At the PBE0-D3(BJ)//ωB97X-D3(BJ) level, the gas-phase ligand exchange Ru(CH3)Cp(CO)2 + Zn(C2H5)2 → Ru(C2H5)Cp(CO)2 + Zn(C2H5)(CH3) (remark: not checked against measurements; DFT didn't confirm the whole path; a lower saddle may exist; part of the path wasn't followed, so the barrier may be higher) shows an enthalpy of the singlet transition state relative to the separated reactants at 298 K of 142.5 kJ/mol.
At the ωB97M-V//ωB97X-D3(BJ) level, the bimolecular gas-phase exchange TaI<sub>5</sub> + BCl<sub>3</sub> → TaClI<sub>4</sub> + BCl<sub>2</sub>I (remark: not checked against measurements) shows an enthalpy of the singlet transition state for step 1 of 2 relative to the separated reactants at 298 K of 3.6 kJ/mol.